Simulation summary

the gas-phase dissociation InMe(AsH3) → InMe + AsH3 | ωB97M-V//ωB97X-D3(BJ) (remark: not checked against measurements) | bond dissociation energy at 0 K 0.11 eV
cleavage of the CH₃OCHF–F bond in gas-phase CHF₂OCH₃, parent molecule: difluoromethyl methyl ether | r2SCAN-D4//ωB97X-D3(BJ) (remark: not checked against measurements) | bond dissociation energy at 0 K 5.17 eV
gas-phase dissociation NMe2Pr → (CH3)2NCH2CH2 + CH3, parent molecule: N,N-dimethylpropylamine | ωB97M-V//ωB97X-D3(BJ) (remark: not checked against measurements) | bond dissociation energy at 0 K 3.79 eV
the gas-phase dissociation Ta(NEt)F3 → TaF3 + NEt | r2SCAN-D4//ωB97X-D3(BJ) (remark: not checked against measurements) | bond dissociation energy at 0 K 5.85 eV
cleavage of the WCl(NH₂)–Cl bond in gas-phase WCl₂(NH₂) | PBE0-D3(BJ)//ωB97X-D3(BJ) (remark: not checked against measurements; a ground state's spin is unsure) | bond dissociation energy at 0 K 4.61 eV
gas-phase dissociation SnMe2(vinyl) → SnMe(vinyl) + CH3 | r2SCAN-D4//ωB97X-D3(BJ) (remark: not checked against measurements) | bond dissociation energy at 0 K 1.55 eV
cleavage of the CuH–H bond in gas-phase CuH₂ | ωB97M-V//ωB97X-D3(BJ) (remark: not checked against measurements; the double hybrid and the other functionals disagree) | bond dissociation energy at 0 K 1.31 eV
the gas-phase dissociation ReO2Me → Re(O)Me + O | r2SCAN-D4//ωB97X-D3(BJ) (remark: not checked against measurements) | bond dissociation energy at 0 K 7.10 eV
the gas-phase dissociation MoO2Et → Mo(O)Et + O | B2GP-PLYP-D3(BJ)//ωB97X-D3(BJ) (remark: not checked against measurements) | bond dissociation energy at 0 K 7.04 eV
gas-phase dissociation Se(tBu)Cl → Se(tBu) + Cl | ωB97M-V//ωB97X-D3(BJ) (remark: not checked against measurements) | bond dissociation energy at 0 K 2.74 eV
gas-phase dissociation PhCN → C7H4N (SMILES N#Cc1[c]cccc1) + H, parent molecule: benzonitrile | B2GP-PLYP-D3(BJ)//ωB97X-D3(BJ) (remark: not checked against measurements) | bond dissociation energy at 0 K 4.84 eV
reaction VO(OH)₂(g) → VO(OH)(g) + OH(g) | PBE0-D3(BJ)//ωB97X-D3(BJ) (remark: not checked against measurements) | bond dissociation energy at 0 K 4.59 eV
cleavage of the TiFCl–Cl bond in gas-phase TiFCl₂ | ωB97M-V//ωB97X-D3(BJ) (remark: not checked against measurements) | bond dissociation energy at 0 K 4.61 eV
cleavage of the CF₂–H bond in gas-phase CHF₂ | PBE0-D3(BJ)//ωB97X-D3(BJ) (remark: not checked against measurements) | bond dissociation energy at 0 K 2.90 eV
gas-phase dissociation AlMe2(O2CH) → AlMe2 + O2CH | PBE0-D3(BJ)//ωB97X-D3(BJ) (remark: not checked against measurements) | bond dissociation energy at 0 K 5.75 eV
gas-phase dissociation IrMe(CO)2 → Ir(CO)2 + CH3 | CCSD(T)//ωB97X-D3(BJ) (remark: not checked against measurements) | bond dissociation energy at 0 K 2.36 eV